tungsten mononitride [P63mc], (10-10)-oriented surface, 10.1 Å film / rev-vdW-DF2 / electronic density of states near the Fermi level (within about 0.4 eV): 0.618 states/eV per atom
ordered Sn0.25Ge0.75 [R3m], In substituting for Sn (In_Sn), 14.3% In / PBEsol / electronic density of states near the Fermi level (within about 0.4 eV): 0.149 states/eV per atom